First-principles data

## MnFePdNi (P4mm), shear strain of +1.12% between the [100] and [001] directions
DFT-PBEsol results
N(E) within ~0.2 eV of EF: 0.729 states/eV per atom
mean magnitude of the group velocity on the Fermi surface: 3.452 10⁵ m/s
spin polarization near the Fermi level: -50.06 %
maximum spin magnetic moment on a single atom: 3.452 μB
energy relative to the unstrained structure: 0.524 meV per atom
τ: 1.207 GPa

## Te-I
DFT-PBE results
bulk elastic modulus: 23 GPa
experiment: bulk modulus = 24 GPa